First-principles data

Compound, Symmetry, System, Method, Result
CaCo5O10, #1, -, r2SCAN+U, enthalpy of formation -1.33 eV per atom
(100)-oriented LiBiS2 surface, #141, -, r2SCAN, IP 5.10 eV
K2CdSnTeSeS2, #8, -, HSE06, average volume per atom 29.8 Å^3/atom
triclinic WO3, P-1, -, r2SCANh, net magnetization 0.00 μB per atom
(001)-oriented ordered CsHg0.75Zn0.25InTe3 surface, #15, -, r2SCAN, IP 4.64 eV
(100)-oriented Ba2LaLuGa2O8 surface, #4, -, r2SCAN, γ_surf 0.98 J m-2
MgGa2GeN4, #7, -, r2SCAN, "lattice thermal conductivity along the a axis at 300 K from the Boltzmann transport equation with r2SCAN 87.03 W/(m K); lattice contribution to the thermal conductivity along b at 300 K (Boltzmann transport, r2SCAN meta-GGA) 78.88 W/(m K); κ_ph ∥ c (300 K, BTE, r2SCAN) 97.27 W/(m K); phonon mean free path at 50% cumulative lattice thermal conductivity at 300 K (BTE, r2SCAN) 459.6 nm; r2SCAN-BTE orientationally averaged lattice thermal conductivity at 300 K in the isotopically pure limit 94.32 W/(m K); four-phonon scattering rate of heat-carrying phonons normalized to their total rate at 300 K (Boltzmann equation, r2SCAN functional) 2.7 %"
NaInPb2, #123, -, r2SCAN, enthalpy of formation -0.15 eV per atom
Hf3(CN2)F10, C2/m, -, r2SCANh, enthalpy of formation -3.32 eV per atom
GeF4, I4/mmm, (114) surface, r2SCAN+rVV10, γ_surf 0.34 J m-2
PdPb2Bi2, #129, -, linear response in PBEsol, electron-phonon interaction constant λ 0.99
ThCoGe, Pnma, -, r2SCAN, net magnetization 0.32 μB per atom